At the r2SCAN meta-GGA level, CrNiIr₂ intermetallic [Pmmm] shows a log moment slope with log volume of 3.76 and a hydrostatic bulk modulus of 251 GPa. At the r2SCAN meta-GGA level, copper rhodium fluoride (Cu₂RhF₆) [Pnnm] shows a log moment slope with log volume of -0.25 and a hydrostatic bulk modulus of 36.9 GPa. At the r2SCAN meta-GGA level, silver zirconium titanium sulfide (Ag₂ZrTi₂S₆) [P-31m] shows a log moment slope with log volume of 0.83 and a hydrostatic bulk modulus of 70.3 GPa. At the r2SCAN meta-GGA level, CrRh₂Ir₅ intermetallic [I4/mmm] shows a log moment slope with log volume of 3.16 and a hydrostatic bulk modulus of 316 GPa.